Formula	System	Method	Remark	Result
clean RuAl(110)	surface Ru atom (bonded to 6 Al and 4 Ru, and to Br of the adsorbate; level with the adsorbate-free surface's top heavy atom; one of 3 alike) beside reacted SiBr4 (split into BrSi (on Ru), 2 × Br (on Al and Ru) and Br (on Ru)), coverage 1.00 × 10¹⁴ cm⁻²	PBEsol ΔSCF on r²SCAN+rVV10 geometries	its lab check passed, but had no case like this; its calibration, in a metal, may not carry over; other products may be lower	Fermi-referenced Ru 3d5/2 XPS binding energy calibrated to a single measured peak 278.74 eV
adsorbate-free Ru(0001)	surface Ru atom (bonded to H and 9 Ru; level with the adsorbate-free surface's top heavy atom; one of 2 alike) beside reacted HCOOH (split into CHO2 (on Ru) and H (on Ru)), coverage 0.99 × 10¹⁴ cm⁻²	r²SCAN ΔSCF on r²SCAN+rVV10 geometries	other products may be lower	Fermi-referenced Ru 3d5/2 XPS binding energy calibrated to a single measured peak 279.60 eV; EB(Ru 3d5/2) − EB(substrate Ru 3d5/2) -0.39 eV; initial-state Ru 3d5/2 chemical shift referenced to the substrate signal -0.30 eV; core-hole screening contribution to the Ru 3d5/2 BE shift relative to the substrate signal -0.09 eV